{"compound": "a-InGaZnO4 at a low density of 5.24 g/cm³", "system": "H atom (neighbours Ga at 1.63 Å (which has 3 O), Zn at 1.81 Å (3 O); nearest O at 2.84 and 2.85 Å) at an O vacancy holding two H (charge +2; as one H on metal and a hydroxyl; the missing O was bonded to 1 In, 1 Ga and 1 Zn; nearest metals Ga at 1.6 Å, Zn at 2.0 Å, Zn at 3.0 Å, In at 3.0 Å and In at 3.6 Å)", "method": "HSE06 on r2SCAN geometries", "remark": "such values missed their lab check, which had only other elements; a learned potential made the glass", "C_Q(²H) [MHz]": 0.075, "EFG asymmetry parameter η": 0.20}